Simulation summary

- Mg3YCu8 (Cm), Ag substituting for Cu (site 1 of 4), 1 in 24: DFT-PBEsol density of states within about 0.4 eV of the Fermi energy 0.459 states/eV per atom
- BaAu2Sn (R-3m), (10-10) surface, 8.2 Å film: DFT-PBEsol work function 3.4 eV
- Ni2CuSn4 (R-3m), (10-11) surface, 3.6 Å film: DFT-HSE06 (remark: doubtful: it includes the strain energy of another functional's geometry) surface energy σ 0.8 J/m²
- Rh5Pt (P4/mmm), (110) slab, d_slab = 7.6 Å: MS0 (remark: doubtful: it includes the strain energy of another functional's geometry) surface energy σ 2.8 J/m²
- Be12W (I4/mmm), neutral H interstitial (H_i), 52-atom supercell, W-rich conditions: DFT-r2SCAN defect formation enthalpy ΔH_f 1.1 eV
- Ba2Ag3In4Ga (C222), Mg substituting for In (site 3 of 3), 1 in 12: DFT-r2SCAN unit cell dimension a 6.822 Å, cell length b 6.763 Å, cell length c 11.59 Å, mean distance between the dopant and its 5 nearest neighbours 2.789 Å, ΔV_atom/V_atom -0.070 %
- HgTe (F-43m), Sb atom occupying a Hg lattice site (Sb_Hg), doped with 12.5% antimony: DFT-PBEsol R at 589 nm 37.73 %, index of refraction n for 589 nm light 3.207, extinction coefficient k at 589 nm 1.703, index of refraction n for 193 nm light 1.100, extinction coefficient k at 193 nm 1.931
- Y2Pt3PdGe4 (P-4m2), neutral vacant Ge site (Va_Ge) (site 3 of 3), supercell of 30 atoms: rev-vdW-DF2 density of states within about 0.4 eV of the Fermi energy 0.493 states/eV per atom
- YGa3N4 (Pmm2): DFT-r2SCAN unit cell dimension a 3.317 Å, cell length b 6.792 Å, cell length c 4.581 Å, mass per unit volume 5.697 g/cc, average distance from each atom to its closest neighbor 1.992 Å, average distance from N to its 3 nearest neighbors 1.995 Å
- Co2PtNi2Al5 (P4mm), neutral Pt-on-Co antisite defect (Pt_Co) (site 2 of 2), relative to the pure elements, supercell of 40 atoms: MACE-MPA-0 (machine-learned potential) defect formation enthalpy ΔH_f -0.6 eV
- Hg3ZrSe2Br6 (P2_1/c): DFT-r2SCAN computed E_g 2.4 eV
- Mg6AgAl (I4/mmm), (100) slab, d_slab = 11.2 Å: SG4 computed E_g 0.0 eV